Simulation summary

PBEsol predicts that a (100)-oriented RuRh₅ surface in C2/m, no. 12 (thickness t = 11.3 Å) has a mean nearest-neighbour (NN) spacing of 2.617 Å, a film thickness measured between the outermost atomic centers of 9.264 Å and a min. internuclear distance of 2.595 Å.
PBE gives the (010) surface of Nb5VN3 in Cm (18.2 Å film) a mean nearest-neighbour (NN) spacing of 2.084 Å, a film thickness measured between the outermost atomic centers of 16.63 Å and a min. internuclear distance of 1.989 Å.
PBEsol gives a (112̄0)-oriented wurtzite cadmium selenide surface (thickness t = 10.8 Å) a mean nearest-neighbour (NN) spacing of 2.598 Å, a film thickness measured between the outermost atomic centers of 8.952 Å and a min. internuclear distance of 2.558 Å.
PBE gives the (0001) surface of C40 VSi2 in P6422 (4.2 Å film) a mean nearest-neighbour (NN) spacing of 2.455 Å, a film thickness measured between the outermost atomic centers of 2.335 Å and a min. internuclear distance of 2.455 Å.
PBEsol predicts that the (010) surface of Ge2STe in Cm (6.0 Å film) has a mean nearest-neighbour (NN) spacing of 2.485 Å, a film thickness measured between the outermost atomic centers of 4.142 Å and a min. internuclear distance of 2.227 Å.
PBE predicts that a (001)-oriented surface of CdSb (cadmium antimonide) in Pbca, no. 61 (thickness t = 4.4 Å) has a mean nearest-neighbour (NN) spacing of 2.775 Å, a film thickness measured between the outermost atomic centers of 2.308 Å and a min. internuclear distance of 2.775 Å.
PBE predicts that a (112̄0)-oriented Zr₂CSn MAX phase surface (thickness t = 8.4 Å) has a mean nearest-neighbour (NN) spacing of 2.429 Å, a film thickness measured between the outermost atomic centers of 6.814 Å and a min. internuclear distance of 2.179 Å.
rev-vdW-DF2 predicts that a 2D slab of CrPSe₄ in C2/m, no. 12 (1-layer-thick film) has a mean nearest-neighbour (NN) spacing of 2.286 Å, a vertical distance between the top and bottom atoms of 3.860 Å, an a-axis length of 7.538 Å and a b lattice parameter of 11.60 Å.
PBE gives a (101̄0)-oriented Zr₂BC surface in R3̄m, no. 166 (thickness t = 5.8 Å) a mean nearest-neighbour (NN) spacing of 2.225 Å, a film thickness measured between the outermost atomic centers of 4.625 Å and a min. internuclear distance of 2.133 Å.
PBEsol gives a (010)-oriented WMo₂ surface in Cmmm, no. 65 (thickness t = 6.7 Å) a mean nearest-neighbour (NN) spacing of 2.653 Å, a film thickness measured between the outermost atomic centers of 4.303 Å and a min. internuclear distance of 2.644 Å.
r2SCAN gives a (110)-oriented alpha-LiBi surface (thickness t = 9.4 Å) a mean nearest-neighbour (NN) spacing of 3.015 Å, a film thickness measured between the outermost atomic centers of 6.838 Å and a min. internuclear distance of 2.954 Å.
r2SCAN+rVV10 gives a 2D slab of NiO₈ICl in R3, no. 146 (2-layer-thick film) a mean nearest-neighbour (NN) spacing of 1.644 Å, a vertical distance between the top and bottom atoms of 13.92 Å and a mean interlayer distance of 7.189 Å.
PBE gives a (101̄0)-oriented surface of HfN (hafnium mononitride) in P6₃/mmc, no. 194 (thickness t = 10.9 Å) a mean nearest-neighbour (NN) spacing of 2.231 Å, a film thickness measured between the outermost atomic centers of 9.589 Å and a min. internuclear distance of 2.185 Å.
PBE predicts that a (010)-oriented ordered RuP₀.₅As₀.₅ surface in Pmc2₁, no. 26 (thickness t = 6.5 Å) has a mean nearest-neighbour (NN) spacing of 2.257 Å, a film thickness measured between the outermost atomic centers of 5.204 Å and a min. internuclear distance of 2.178 Å.
PBE predicts that a (100)-oriented PtNi₅ surface in Cmmm, no. 65 (thickness t = 5.4 Å) has a mean nearest-neighbour (NN) spacing of 2.467 Å, a film thickness measured between the outermost atomic centers of 3.679 Å and a min. internuclear distance of 2.428 Å.
PBEsol gives a (001)-oriented film of ZrO₂ (zirconium dioxide) (thickness ~8 Å, S replacing the outermost O atoms) a mean nearest-neighbour (NN) spacing of 2.134 Å, a vertical distance between the top and bottom atoms of 8.210 Å and a substituent–host NN distance in the slab of 2.426 Å.
r2SCAN gives the (001) surface of rammelsbergite (NiAs2) in Pnnm (8.9 Å film) a mean nearest-neighbour (NN) spacing of 2.282 Å, a film thickness measured between the outermost atomic centers of 7.000 Å and a min. internuclear distance of 2.240 Å.
PBEsol gives a (110)-oriented rutile-type silicon dioxide surface (thickness t = 8.9 Å) a mean nearest-neighbour (NN) spacing of 1.735 Å, a film thickness measured between the outermost atomic centers of 8.262 Å and a min. internuclear distance of 1.675 Å.
PBE predicts that the (010) surface of TaAl in Cmmm (6.3 Å film) has a mean nearest-neighbour (NN) spacing of 2.799 Å, a film thickness measured between the outermost atomic centers of 4.210 Å and a min. internuclear distance of 2.772 Å.
PBE predicts that the (001) surface of Pd in Fm-3m (17.7 Å film) has a mean nearest-neighbour (NN) spacing of 2.776 Å, a film thickness measured between the outermost atomic centers of 15.69 Å and a min. internuclear distance of 2.768 Å.
PBE predicts that the (11-20) surface of AgAuCd2Sb2 in R3m (9.4 Å film) has a mean nearest-neighbour (NN) spacing of 2.842 Å, a film thickness measured between the outermost atomic centers of 7.218 Å and a min. internuclear distance of 2.795 Å.
PBEsol predicts that a (112̄0)-oriented AlB₄As₅ surface in R3m, no. 160 (thickness t = 7.0 Å) has a mean nearest-neighbour (NN) spacing of 2.070 Å, a film thickness measured between the outermost atomic centers of 6.693 Å and a min. internuclear distance of 1.991 Å.
r2SCAN predicts that the (11-20) surface of Hg2STe in R3m (8.8 Å film) has a mean nearest-neighbour (NN) spacing of 2.573 Å, a film thickness measured between the outermost atomic centers of 7.619 Å and a min. internuclear distance of 2.484 Å.
PBE predicts that a 2D slab of HfSn₂Te₃S₂Se has a mean nearest-neighbour (NN) spacing of 2.683 Å, a vertical distance between the top and bottom atoms of 3.555 Å, an a-axis length of 3.821 Å, a b lattice parameter of 20.97 Å, an average distance between S and its 3 nearest neighbours of 2.625 Å and an average distance between Te and its 3 nearest neighbours of 2.963 Å.
PBE predicts that a (0001)-oriented hcp nickel surface in P6₃/mmc, no. 194 (thickness t = 8.2 Å) has a mean nearest-neighbour (NN) spacing of 2.472 Å, a film thickness measured between the outermost atomic centers of 6.073 Å and a min. internuclear distance of 2.472 Å.
PBEsol gives a (111)-oriented fcc copper surface (thickness t = 6.2 Å) a mean nearest-neighbour (NN) spacing of 2.506 Å, a film thickness measured between the outermost atomic centers of 4.073 Å and a min. internuclear distance of 2.506 Å.
r2SCAN predicts that a (001)-oriented surface of Li₂TiF₆ (lithium hexafluorotitanate) in P4₂/mnm, no. 136 (thickness t = 9.1 Å) has a mean nearest-neighbour (NN) spacing of 1.880 Å, a film thickness measured between the outermost atomic centers of 7.137 Å and a min. internuclear distance of 1.852 Å.
r2SCAN predicts that a (001)-oriented CaBi₂ surface in Cmcm, no. 63 (thickness t = 9.0 Å) has a mean nearest-neighbour (NN) spacing of 3.125 Å, a film thickness measured between the outermost atomic centers of 6.940 Å and a min. internuclear distance of 3.014 Å.
PBEsol predicts that a (110)-oriented L10 NiFe surface in P4/mmm, no. 123 (thickness t = 8.7 Å) has a mean nearest-neighbour (NN) spacing of 2.439 Å, a film thickness measured between the outermost atomic centers of 6.963 Å and a min. internuclear distance of 2.422 Å.
PBEsol predicts that the (010) surface of Pb4SSeTe2 in C2/m (6.6 Å film) has a mean nearest-neighbour (NN) spacing of 2.941 Å, a film thickness measured between the outermost atomic centers of 4.601 Å and a min. internuclear distance of 2.784 Å.
PBE+D3(BJ) predicts that a 2D slab of 3R-MoSSe in R3m, no. 160 (1-layer-thick film) has a mean nearest-neighbour (NN) spacing of 2.447 Å, a vertical distance between the top and bottom atoms of 3.245 Å and an a-axis length of 3.216 Å.
PBE+D3(BJ) gives a 2D slab of In₂GaS₄ in P3m1, no. 156 (1-layer-thick film) a mean nearest-neighbour (NN) spacing of 2.461 Å, a vertical distance between the top and bottom atoms of 9.646 Å and an a-axis length of 3.923 Å.